DFT results

Task: estimate the HSE06 result for In4Se5S (space group P1).
Answer: theoretical least direct gap 1.64 eV and theoretical band gap with spin-orbit coupling 1.60 eV

Task: estimate the LDA result for Heusler SnNbNi2.
Answer: formation energy -0.25 eV per atom